With DFT (r2SCAN), we obtain for an extra Re atom in amorphous Ti47N33O20 (relaxed from the largest voids, mean over sites) (remark: a learned potential made the glass) an electrons lost by Re at the lowest-barrier hop's transition state (Bader analysis) of -0.04 e, a Re Bader volume in the transition state for the lowest-barrier migration hop of 19.7 Å3, a Re magnetic moment at the saddle point of the easiest hop of 0 μB and a distance from Re to its nearest atom at the easiest hop's saddle of 2.05 Å.
Calculations on rhenium incorporated on the tantalum sublattice (ReTa) in Ta2C (tantalum hemicarbide) (P-3m1, trigonal) with DFT (r2SCAN) yield a partial charge on rhenium from Bader analysis of -0.16 e, a μ(Re) of 0 μB, a defect relaxation volume of -3.3 Å3 and a shortest Re-C interatomic distance of 2.15 Å.
Calculations on vacancy-mediated rhenium diffusion in Ni2Al3 (P-3m1, trigonal) (substituting for Al, as a complex with a vacant Al site) with DFT (r2SCAN) yield a Bader charge on Re at the saddle point of -0.61 e, a transition-state rhenium magnetic moment of 0.55 μB, a saddle-point relaxation volume of -4.4 Å3, a minimum Re-Ni distance at the transition state of 2.34 Å and a minimum Re-Al distance at the transition state of 2.59 Å.